Computed values

With PBEsol+SOC, we obtain for rhombohedral Li8Pb3 (R-3m) an ωp of 3.8 eV, a vF,rms of 0.69 ×10⁶ m/s, a logarithmic average phonon frequency ω_log of 12 meV, an Allen–Dynes root-mean-square phonon frequency ω2 of 22 meV, an Eliashberg function moment 2∫ω α²F(ω) dω of 170 meV² and a phonon energy ħω where cumulative λ(ω) reaches λ/2 of 7.6 meV.
With PBEsol+SOC, we obtain for TaMoN (P4/nmm) an ωp of 5.5 eV, a vF,rms of 0.80 ×10⁶ m/s, a logarithmic average phonon frequency ω_log of 22 meV, an Allen–Dynes root-mean-square phonon frequency ω2 of 31 meV, an Eliashberg function moment 2∫ω α²F(ω) dω of 370 meV² and a phonon energy ħω where cumulative λ(ω) reaches λ/2 of 19 meV.
Calculations on Ta2FeB2 (P4/mbm) with PBEsol yield a Drude plasma frequency for carriers of each spin separately of 2.4 eV, a density of states at the Fermi level per spin of 0.19 per eV per atom, an electron-phonon coupling strength for carriers of either spin of 0.34 and a transport electron-phonon coupling constant for each spin channel of 0.37.
Calculations on SrGaSn (P63/mmc) with r2SCAN yield a plasma frequency along the a axis of 1.6 eV and an ωp (E ∥ c) of 2.4 eV.